First-principles data

HfZr2S3Se3 in P3m1, keeping the TiZr2S3Se3 lattice | r2SCAN+rVV10 | minimum optical phonon frequency ω_min at the Γ point (imaginary modes negative): 23.30 1/cm
Ti3S3Se2Te in R3, +3.6% [0001] uniaxial strain | r2SCAN+D3(BJ) | minimum optical phonon frequency ω_min at the Γ point (imaginary modes negative): 100.8 1/cm
YVS4 (yttrium vanadium sulfide) in P-1, pressure: 1 GPa | r2SCAN+D3(BJ) | minimum optical phonon frequency ω_min at the Γ point (imaginary modes negative): 83.20 1/cm
Ba3NiO4 (barium nickel oxide) in R-3c, uniaxially strained by +2.4% along [11-20], zero transverse strain | r2SCAN | minimum optical phonon frequency ω_min at the Γ point (imaginary modes negative): -508.6 1/cm